formula & space group & functional & remark & result \\
\hline
AlAuAg$_{2}$ & P4/mmm, #123 & r²SCAN & - & density of states within about 0.2 eV of the Fermi level 0.300 states/eV per atom; mean Fermi velocity 9.372 10⁵ m/s; shear modulus (Hill average) 30.64 GPa; Young's modulus (Hill average) 84.57 GPa; elastic constant C11 177.6 GPa; elastic constant C12 78.50 GPa \\
Ca$_{4}$Sr$_{4}$Ba & I4/mmm, #139 & PBEsol & without LO-TO splitting & highest zone-center phonon 128 cm-1 \\
La$_{3}$MgO & Pm$\bar{3}$m, #221 & MACE-MPA-0 (machine-learned potential) & - & bulk modulus 52 GPa \\
Fe$_{3}$Cr$_{3}$Ge$_{2}$ & R32, #155 & PBEsol & - & magnetic moment 0.37 μB/atom \\